formula	theory	remark	adsorption energy from the isolated gas-phase atom, surface-incorporated or rearranged configuration [eV]
isolated Ru adatom on Cu(100) under 3% biaxial tensile strain	r²SCAN+rVV10	this method missed its lab check on metal adatoms; one such structure, met by chance	-4.603